Calculated properties

Sb2SeTe2 (space group C2/m), +1% biaxial strain in the (001) plane
functional: PBEsol
cell parameter a: 20.02 angstrom
lattice parameter b: 4.230 angstrom
c-axis length: 7.191 angstrom
density: 6.370 g/cc
average nearest-neighbor distance: 2.891 angstrom
shortest Te nearest-neighbour distance: 2.982 angstrom

WTiO4 (space group Cmmm), +1% uniaxial strain along [001]
functional: PBEsol
cell parameter a: 6.612 angstrom
lattice parameter b: 6.837 angstrom
c-axis length: 2.869 angstrom
density: 7.573 g/cc
average nearest-neighbor distance: 1.972 angstrom
shortest Ti nearest-neighbour distance: 1.969 angstrom

Sr₄Fe₂O₇ (space group Cmce)
functional: PBE+U
cell parameter a: 13.07 angstrom
lattice parameter b: 5.536 angstrom
c-axis length: 10.69 angstrom

1T-HfSe2 (space group P-3m1), -3% biaxial strain in the (0001) plane
functional: PBE+D3(BJ)
cell parameter a: 3.604 angstrom
c-axis length: 6.135 angstrom
density: 8.094 g/cc
average nearest-neighbor distance: 2.649 angstrom
shortest Se nearest-neighbour distance: 2.649 angstrom
first-shell Se bond distance (max.): 2.649 angstrom
measured: unstrained HfSe2 (CdI2 type, P-3m1): a = 3.744 Å; unstrained HfSe2 (P-3m1): density = 7.46 g/cm³

Cs2SnBr3I3 (space group Fmm2), -2.4% biaxial strain in the (100) plane
functional: PBE
cell parameter a: 11.90 angstrom
lattice parameter b: 11.43 angstrom
c-axis length: 11.49 angstrom
density: 4.270 g/cc
average nearest-neighbor distance: 3.048 angstrom
shortest Br nearest-neighbour distance: 2.659 angstrom

IrNi₃Si₄ (space group Pm)
functional: PBE
cell parameter a: 5.249 angstrom
lattice parameter b: 3.381 angstrom
c-axis length: 5.824 angstrom
density: 7.723 g/cc
average nearest-neighbor distance: 2.325 angstrom
conventional unit cell angle β: 90.01 deg

ZrSSe, ultrathin sheet
functional: PBE
cell parameter a: 3.741 angstrom
average nearest-neighbor distance: 2.616 angstrom
distance between the outermost atomic planes: 3.030 angstrom

RuTaO₄ (space group Cmmm), at 15 GPa
functional: PBEsol
cell parameter a: 6.346 angstrom
lattice parameter b: 6.447 angstrom
c-axis length: 3.087 angstrom
density: 9.098 g/cc
average nearest-neighbor distance: 1.961 angstrom
average distance from the Ru site to its 6 nearest neighbors: 1.968 angstrom